Experiment gives ZrO2 (monoclinic, P21/c) a density of 5.65 g/cm³. At the DFT-PBEsol level, ZrO2 (zirconia) [Pnma] shows a lattice constant a of 6.463 Å, a lattice constant b of 3.997 Å, a lattice constant c of 9.652 Å, a density of 3.282 g/cm³, a mean distance to the nearest neighbour of 1.985 Å and a shortest distance between two atoms of 1.941 Å.

According to DFT-PBE, Pb substituting for Ga in CuPt-ordered InGaAs2 [R3m] (1 in 7) has a lattice constant a of 4.273 Å, a lattice constant c of 20.88 Å, a mean distance from the doped site to its 4 nearest neighbours of 2.826 Å and a change in volume per atom of 2.985 %.

At the DFT (r2SCAN) level, an atomically thin sheet of ordered AlTe0.5Se0.5 shows a lattice constant a of 3.929 Å and a height between the outermost atoms of 4.966 Å.

At the DFT (r2SCAN) level, Al substituting for Sn (next to 6 S) in TiSn3S7Se [Cm] (1 in 6) shows a lattice constant a of 12.55 Å, a lattice constant b of 7.494 Å, a lattice constant c of 7.037 Å, a mean distance from the doped site to its 6 nearest neighbours of 2.442 Å and a change in volume per atom of -2.795 %.

At the DFT (r2SCAN) level, ordered GeS0.25Te0.75 [Cm] shows a lattice constant a of 11.98 Å, a lattice constant b of 8.111 Å, a lattice constant c of 4.413 Å and a β of the conventional cell of 95.17 °.

According to PBE+D3(BJ), Pb2SnI6 [P3m1] has a lattice constant a of 4.525 Å and a lattice constant c of 20.99 Å.

At the DFT-PBE level, a Ga substitutional on Ge (GaGe) in GeSSe [Cc] (12.5% Ga) shows a lattice constant a of 8.233 Å, a lattice constant b of 8.192 Å, a lattice constant c of 6.180 Å, a mean distance from the doped site to its 4 nearest neighbours of 2.386 Å and a change in volume per atom of -2.012 %.

At the DFT-PBEsol level, a W substitutional on Ta (WTa) in TaNb2N3 [P-6m2] (1 in 4) shows a lattice constant a of 2.926 Å, a lattice constant c of 8.570 Å, a mean distance from the doped site to its 6 nearest neighbours of 2.188 Å and a change in volume per atom of -0.564 %.

According to DFT-PBE, a Sn substitutional on Ti (SnTi) in TiAlO3 [R-3] (1 in 8) has a lattice constant a of 4.956 Å, a lattice constant c of 13.97 Å, a mean distance from the doped site to its 6 nearest neighbours of 2.092 Å and a change in volume per atom of 1.607 %.

At the DFT-PBE level, an Au substitutional on Tl (Au_Tl) (next to 8 Sc and 4 V) in Sc3V3Tl2C2 [P-4m2] (25% Au) shows a lattice constant a of 4.310 Å, a lattice constant c of 8.579 Å, a mean distance from the doped site to its 12 nearest neighbours of 3.054 Å and a change in volume per atom of -1.229 %.

At the DFT (r2SCAN) level, an O substitutional on C (OC) in Nb2CSn MAX phase (12.5% O) shows a lattice constant a of 3.278 Å, a lattice constant c of 13.67 Å, a mean distance from the doped site to its 6 nearest neighbours of 2.224 Å and a change in volume per atom of -0.035 %.

According to DFT-PBEsol, F substituting for O (next to 2 Al, 1 Ga and 1 Zn) in Zn2GaAl3O8 [R-3m] (1 in 16) has a lattice constant a of 5.790 Å, a lattice constant c of 14.46 Å, a mean distance from the doped site to its 4 nearest neighbours of 2.126 Å and a change in volume per atom of 2.791 %.